Calculated properties

NbSiC2 (P3m1)
functional: MACE-MPA-0 (machine-learned potential)
elastic constant C11: 240.7 GPa
elastic constant C12: 108.0 GPa
elastic constant C13: 98.29 GPa
elastic constant C33: 265.4 GPa
elastic constant C44: -8.10 GPa

GeSi4C5 (R3m)
functional: SevenNet-l3i5 (machine-learned potential)
elastic constant C11: 180.9 GPa
elastic constant C12: 182.4 GPa
elastic constant C13: 137.4 GPa
elastic constant C33: 240.9 GPa
elastic constant C44: 1.48 GPa

CuAlO2 (copper aluminum oxide) (R3m)
functional: GGA-PBEsol
remark: doubtful: the cell is unstable against strain in DFT
elastic constant C11: 130.0 GPa
elastic constant C12: 131.8 GPa
elastic constant C13: 85.16 GPa
elastic constant C33: 146.8 GPa
elastic constant C44: -40.94 GPa

full-Heusler VFe2Si, keeping the MnFe2Si lattice
functional: PET-OMat-S (machine-learned potential)
elastic constant C11: 244.1 GPa
elastic constant C12: 269.0 GPa
elastic constant C44: 119.4 GPa